At the HISS level, Ge dangling bond back-bonded to two Ge and one O near the GeO2/Ge(001) interface (0.8 Å deep in Ge, measured from interface 1) (remark: one site in one model; the same calculation in HSE06 failed its lab check on Si and SiC) shows an effective correlation energy U (negative for negative-U behavior), charge state 0 of 0.45 eV.
According to RPBE, adsorbed Au cluster of size n = 3 on Ta(110) (putative global minimum, unreacted with the surface) (remark: the same calculation in r2SCAN+rVV10 missed its lab check) has a per-atom dissociation energy of the supported cluster into isolated adatoms of -0.08 eV, an E_(N−1) + E1 − EN (adsorbed clusters and isolated adatom) of -0.12 eV, an energy per atom relative to the bulk metal of -1.14 eV and an average binding energy per atom of the supported cluster, free-atom reference (positive = bound) of 3.59 eV.
At the HSE06 level, phosphorus at an interstitial site in cubic AlSb shows a r_min(P–Al), charge state q = +1 of 2.24 angstrom and a r_min(P–Al), charge state q = -1 of 2.27 angstrom.
At the r2SCAN level, C interstitial at the asymmetric 86° (8 -9 1 5)/(4 -3 -1 -15) grain boundary in hcp Ru (site at rank 3 of 84 in descending stability according to a machine-learned interatomic potential, solute atoms per area 0.97 nm⁻²) shows a d_min(C-Ru) of 2.07 angstrom, a Bader charge of the C solute of -0.82 e and an atomic volume of the C solute (Voronoi) of 9.9 Å³.
According to r2SCAN+rVV10, tricarbonyl(trimethylenemethane)ruthenium adsorbed on a full inhibitor layer of pyridine (bound by pyridine → C5H4N* + ½ H2; 4.7 per nm²) on W (110), bare (surface cell area 1.48 nm²) (remark: not checked against measurements) has an energy of molecular adsorption, with negative values meaning bound of -0.49 eV.
According to rev-vdW-DF2 on r2SCAN+rVV10 geometries, one N2 molecule in organosilicate glass (SiCOH) with CH3/Si = 1/3 (Si30C10O55H30 model) (closest guest–host pair N···H at 2.47 Å, in one cell's bottleneck centred 1.34 Å from the nearest atom of the glass without the guest) (remark: not checked against measurements; the glass is a bond-switching model; a structure isn't fully relaxed) has a diffusion energy barrier ΔE_diff (top of the easiest pathway through the glass, with the lowest-energy site as zero) of 0.92 eV.
At the r2SCAN+rVV10//rev-vdW-DF2 level, the reaction Al(N(CH3)2)3* + TaBr5* → Al(N(CH3)2)3Br* + TaBr4* on Al-terminated Al3Ta(110) (remark: the same calculation in rev-vdW-DF2 missed its lab check) shows an activation barrier from reactants adsorbed at infinite separation of 1.23 eV.
At the PBE0-D4//rev-vdW-DF2 level, the sublimation Cu4(C3H9O3P)4(O2CCF3)4(s) → Cu4(C3H9O3P)4(O2CCF3)4(g) (C3H9O3P has SMILES COP(OC)OC) (molecular crystal, space group P-1, 2 formula units per primitive cell, an ordered model of a disordered crystal) (remark: the same calculation in rev-vdW-DF2 missed its lab check on differences between like compounds) shows a sublimation energy excluding zero-point and thermal contributions of 203.0 kJ mol⁻¹, a subl. enthalpy (298 K) of 196.2 kJ mol⁻¹ and a D4 vdW part of the vibrationless sublimation energy of 202.4 kJ mol⁻¹.